Computed values

ωB97M-V//ωB97X-D3(BJ) gives gaseous InMe2(dmae) (name: (2-dimethylaminoethoxo)dimethylindium) (remark: the ion is at best metastable) an RMS radius of the excess-electron orbital in the rearranged anion of 2.2 Å.